freestanding (100)-oriented tetragonal HfO<sub>2</sub> (P42/nmc) thin film with a thickness of 8 cation layers, H<sub>2</sub>O adsorbed on both surfaces at 2 per 37 Å² each, indexed to lattice parameters 3.6, 3.6 and 5.2 Å / r2SCAN+rVV10 (remark: not checked against measurements) / surface stress σ<sub>s</sub> parallel to the 5.16 Å side of the cell (+ tensile, − compressive): -1.36 N/m / transverse surface stress (90° to the 5.16 Å cell axis, tensile > 0): 2.67 N/m / magnitude of the surface shear stress along the 5.16 Å cell edge: 0.03 N/m
freestanding (110)-oriented tetragonal ZrO<sub>2</sub> (P42/nmc) thin film with a thickness of 6 cation layers, orientation referred to a 3.6 Å × 3.6 Å × 5.2 Å cell, in-plane strain ε<sub>xx</sub> = ε<sub>yy</sub> = +1.5%, uncovered faces, symmetry kept fixed / r2SCAN+rVV10 (remark: not checked against measurements; keeps its phase only while its symmetry is held) / surface stress σ<sub>s</sub> parallel to the 5.16 Å side of the cell (+ tensile, − compressive): 3.67 N/m / transverse surface stress (90° to the 5.16 Å cell axis, tensile > 0): 6.54 N/m / magnitude of the surface shear stress along the 5.16 Å cell edge: 0.01 N/m